DFT results

| formula | case | method | remark | log10 of the reaction rate per free site in s⁻¹ from the gas at 1 Torr and 100 °C | log10 of the reaction rate per free site in s⁻¹ from the gas at 1 Torr and 200 °C | log10 of the reaction rate per free site in s⁻¹ from the gas at 1 Torr and 300 °C | log10 of the reaction rate per free site in s⁻¹ from the gas at 1 Torr and 400 °C |
|---|---|---|---|---|---|---|---|
| α-cristobalite SiO2(101) with 4.9 single silanols per nm² | reaction O-Mn(iPr-amd)* + H2 → O-MnH* + HiPr-amd (co-reactant's ligand exchange; following O-H* + Mn(iPr-amd)2 → O-Mn(iPr-amd)* + HiPr-amd; the grafted Mn is bonded to one O and one OH of the surface; iPr-amd = N,N'-diisopropylacetamidinato), 1.63 nm² cell | transition-state theory on rev-vdW-DF2//r2SCAN+rVV10 | r2SCAN+rVV10 missed its lab check on barriers; a lower path may exist; the products lie above the transition state | -8.8 | -6.2 | -4.4 | -3.2 |